DFT results

## Cs2N3Cl (space group P4/mbm)
SevenNet-0 (machine-learned potential) results
Voigt–Reuss–Hill shear modulus: 5.98 GPa
Young's modulus (Voigt–Reuss–Hill average): 15.64 GPa
stiffness matrix element C11: 25.52 GPa
stiffness matrix element C12: 11.82 GPa
stiffness matrix element C13: 5.97 GPa
stiffness matrix element C33: 24.14 GPa

## Cu2HgSiS4 (space group I-42m)
PET-MAD-S 1.6+D3(BJ) (machine-learned potential) results
Voigt–Reuss–Hill shear modulus: 27.81 GPa
Young's modulus (Voigt–Reuss–Hill average): 74.64 GPa
stiffness matrix element C11: 105.0 GPa
stiffness matrix element C12: 72.18 GPa
stiffness matrix element C13: 65.99 GPa
stiffness matrix element C33: 93.53 GPa

## TiTaMoCo (space group F-43m)
MACE-MPA-0 (machine-learned potential) results
Voigt–Reuss–Hill shear modulus: 82.74 GPa
Young's modulus (Voigt–Reuss–Hill average): 219.0 GPa
stiffness matrix element C11: 340.1 GPa
stiffness matrix element C12: 139.8 GPa
stiffness matrix element C44: 72.80 GPa
ν_VRH: 0.323

## PtCu8 (space group I4/mmm)
EAM (force field) results
Voigt–Reuss–Hill shear modulus: 56.43 GPa
Young's modulus (Voigt–Reuss–Hill average): 147.9 GPa
stiffness matrix element C11: 227.8 GPa
stiffness matrix element C12: 51.16 GPa
stiffness matrix element C13: 110.4 GPa
stiffness matrix element C33: 168.2 GPa